{"formula": "double perovskite Ba2MgMoO6", "xc": "r2SCAN", "mass per unit volume [g/cc]": 6.15, "decomposition energy (negative if stable) [meV/atom]": -38, "E_coh per atom [eV atom⁻¹]": 5.73}
{"formula": "CrIn31P32", "sg": "Cmm2", "xc": "r²SCAN+rVV10", "largest atom-resolved magnetic moment [Bohr magnetons]": 2.76, "saturation magnetisation μ_0M_s [T]": 0.02, "energy change from FM to the most stable non-FM ordering [meV per magnetic atom]": 3}
{"formula": "Hf3B4", "sg": "Immm, no. 71", "xc": "r²SCAN+rVV10, for its lowest face", "surface energy [J m-2]": 2.37, "electron work function [eV]": 3.99}
{"formula": "Sr3Au4Al4", "sg": "I-43m, no. 217", "xc": "r2SCAN", "calculated VBM–CBM gap [eV]": 0.00}
{"formula": "Sc10Ga3Sb3 (11-22)", "sg": "P-62m, no. 189", "xc": "r²SCAN+rVV10", "surface formation energy [J m-2]": 1.37}
{"formula": "CaTeO4 (calcium tellurate)", "sg": "Pbcn, no. 60", "xc": "r²SCAN+rVV10", "modulus of elasticity in shear [GPa]": 43, "Young's modulus of elasticity [GPa]": 114}
{"formula": "Cu2ZnGeTeS3", "sg": "Cm, no. 8", "xc": "DD-RSH-CAM with spin-orbit coupling", "calculated DD-RSH-CAM minimum direct gap minus fundamental gap [eV]": 0.00}
{"formula": "ZrPt8", "sg": "I4/mmm", "xc": "r²SCAN+rVV10", "elongation of the Wulff shape": 1.07, "Wulff shape flatness": 1, "proportion of the equilibrium particle surface occupied by the dominant facet type [%]": 50, "weighted surface energy γ̄ (Wulff shape) [J m-2]": 2.30, "ΔEf (5 nm particle) [eV atom⁻¹]": -0.259, "equilibrium crystal shape (ECS) sphericity Ψ": 0.94}
{"formula": "ilmenite-type NiMnO3", "sg": "R-3", "case": "(0001) surface", "xc": "RPBE", "Cl adsorption energy (RPBE) [eV]": 0.17}
{"formula": "InRuO4", "sg": "P21/c, no. 14", "xc": "r2SCAN", "largest atom-resolved magnetic moment [Bohr magnetons]": 1.43, "saturation magnetisation μ_0M_s [T]": 0.00, "energy change from FM to the most stable non-FM ordering [meV per magnetic atom]": -129}
{"formula": "Li2MgSiSe4", "sg": "Pmn21, no. 31", "xc": "r²SCAN+rVV10", "formation energy [eV atom⁻¹]": -1.12}
{"formula": "BiTiNbO6", "sg": "P1, no. 1", "case": "neutral oxygen vacancy", "xc": "r²SCAN+U with the RPA's correction", "RPA-corrected E_f(V_O) [eV]": 4.42}